DFT results

Crystal, Symmetry, System, Theory, Remark, Result
NiGe, -, "(001)-oriented slab, thickness ~9 Å, Si replacing the outermost Ge atoms", PBE, doubtful, density of states within about 0.2 eV of the Fermi energy 0.506 states/eV per atom
Ti2OSSe, P-6m2, "neutral Ti vacancy (3-fold site), 30-atom cell", vdW-DF-C09, -, density of states within about 0.4 eV of the Fermi energy 0.469 states/eV per atom